Simulation summary

Compound & Symmetry & System & Functional & Shortest F-Si distance [Å] & Distance of F from the nearest ideal V site (a vacated one) [Å] \\
\hline
Si2 V1 & P6₂22 & F trapped at a vacancy of V, fluorine with 3 Si in its first coordination shell & r²SCAN & 1.77 & 1.09 \\